At the r²SCAN-D4//ωB97X-D3(BJ) level, the reactant complex of the gas-phase insertion IrCl3 + SiH2 → Ir(SiH2Cl)Cl2 (triplet) (remark: not checked against measurements; strong spin-orbit coupling is left out) shows an enthalpy relative to the separated reactants at 298 K of -311.4 kJ/mol.

According to PBE0-D3(BJ)//ωB97X-D3(BJ), the reactant complex of the gas-phase reaction MoO2Br2 + Si(CH3)(OSiH3)3 → MoO(OSi(OSiH3)3)(CH3)Br2 (singlet; second reactant: a molecular model of a methyl; surface modeled: a low-k organosilicate) (remark: not checked against measurements) has an enthalpy relative to the separated reactants at 298 K of -31.4 kJ/mol.

At the r²SCAN-D4//ωB97X-D3(BJ) level, the reactant complex of the gas-phase ligand exchange RuCl2(CO)3 + BH3 → RuHCl(CO)3 + BH2Cl (singlet) (remark: not checked against measurements) shows an enthalpy relative to the separated reactants at 298 K of -50.2 kJ/mol.

According to PW6B95-D3(BJ)//ωB97X-D3(BJ), the pre-reactive complex for the protonolysis reaction AlCl3 + HI → AlCl2I + HCl in the gas phase (S = 0) (remark: not checked against measurements) has an enthalpy relative to the separated reactants at 298 K of -36.1 kJ/mol.